Simulation summary

HSEsol gives thallium arsenic selenide (Tl₃AsSe₃) in #160 a magnetization M of 0.00 μB per atom.
PBE predicts that LaRh₂In in #225 has a magnetization M of 0.00 μB per atom.
r2SCAN gives VCr in Cmmm a magnetization M of 0.00 μB per atom.
r2SCAN gives La2Ti3Si2O13 in P1 a magnetization M of 0.00 μB per atom.